Simulation summary

[DFT (r2SCAN)] orthorhombic HgCsSbSe₃ (Cmc2₁), (001) surface plane (remark: may be polar): surface energy γ = 0.51 J/m²
[DFT (r2SCAN)] τ-boride Co₂₀Ti₃B₆, (111) surface plane: H₂O adsorption energy ΔE_ads in the molecular state from r2SCAN = -1.19 eV
[band alignment in G0W0 (on r2SCAN's bands)] Bi2MoO6 (Cmce), (111) surface (remark: a learned potential puts a cut that couldn't be used 0.08 J/m² lower; the crystal distorts in a learned potential): ionization energy (G0W0) = 6.94 eV, depth of the G0W0 quasiparticle conduction band edge below the vacuum level = 5.93 eV, E_CBM − E(H⁺/H₂) at pH 7 (G0W0, vacuum energy scale) = -1.91 eV, G0W0 driving force for oxygen evolution at pH 7 = 1.69 eV, lesser of the water reduction and oxidation margins at pH 7 from G_0W_0 band edges of the most stable face = -1.91 eV
[r2SCAN+U] LaY15Mo16O48 (Cm), (100) surface: surface energy γ = 1.66 J/m²
[RPBE] hcp Zr, (0001) surface plane, slab: large: RPBE adsorption energy of H = -0.966 eV
[DFT (r2SCAN)] Ti2InC (P63/mmc): atomic volume = 15.0 Å³/atom
[r2SCAN+rVV10] monoclinic Pb₂SiSe₄ (P2₁/c): formation energy from the elements = -0.61 eV per atom
[DFT (r2SCAN)] orthorhombic Si₂Se (Cmcm): calculated density = 3.17 g cm⁻³, energy above the convex hull of competing phases = 58 meV/atom, energy of cohesion = 4.16 eV per atom
[hybrid DFT (HSE06)] orthorhombic TaMg₂N₃ (Cmc2₁): computed band gap = 4.23 eV
[hybrid DFT (HSE06)] orthorhombic Pt₃Ta₂Se₈ (Pbam): computed E_g (direct) = 1.22 eV, computed E_gap with SO coupling = 1.08 eV
[RPA on RPBE's orbitals, for r2SCAN+rVV10's lowest face] rock-salt SrO (Fm3̄m): surface energy in the random phase approximation = 0.68 J/m²
[DFT (r2SCAN)] triclinic AlGa₇Ag₈Se₈S₈ (P1), (1̄11) surface plane: surface energy γ = 0.40 J/m²
[DFT (r2SCAN)] rhombohedral PbBa₂Sb₂O₈ (R3̄m), (101̄1) surface plane (remark: perhaps lowered by a distortion): surface energy γ = 0.74 J/m²
[r2SCAN+rVV10] tetragonal Ga₄AsSe₃ (I4/mmm): atomic volume = 19.7 Å³/atom
[the study of adsorption in HSE06 (starting from r2SCAN's structures)] tetragonal Ir₄LaB₄ (P4₂/n), (100) surface plane: H adsorption energy (HSE06) = -0.43 eV, S adsorption energy (HSE06) = -1.225 eV, HSE06 adsorption energy difference ΔE_H* − ΔE_S* = 0.80 eV
[r2SCAN+rVV10] tetragonal NbF₄ (I4/mmm): layer exfoliation energy = 28.0 meV/Å², exfoliation energy excluding the vdW contribution = 14.34 meV/Å²
[r2SCAN+rVV10] LiCd2GaS4 (I-42m), neutral Cd vacancy, Cd-rich: energy of formation = 4.27 eV
[DFT (r2SCAN)] orthorhombic NiFe₅ (Cmmm), (151) surface plane: electron work function = 4.38 eV
[DD-r2SCANH with spin-orbit coupling] monoclinic AlCdCuTe₃ (Cm): computed band gap = 1.55 eV
[DFT (r2SCAN)] Tl2GeSe3 (P-1): atomic volume = 30.5 Å³/atom
[r2SCAN+rVV10] hexagonal Ge₂Sb₂Te₅: calculated density = 6.34 g cm⁻³, energy above the convex hull of competing phases = 17 meV/atom, energy of cohesion = 3.00 eV per atom [observed: density = 6.35 g/cm³ (trigonal, single crystal, X-ray density)]
[hybrid DFT (HSE06)] trigonal Pt₂AgSe₃ (P3̄m1): computed E_g (direct) = 0.68 eV, computed E_gap with SO coupling = 0.50 eV
[hybrid DFT (HSE06)] monoclinic Zn₂MgTe₃ (Cc): computed E_g (direct) = 2.59 eV, computed E_gap with SO coupling = 2.29 eV
[DFT (r2SCAN)] rhombohedral MoW₄Ta₂ (R3̄m), (0001) surface plane: surface energy γ = 3.67 J/m²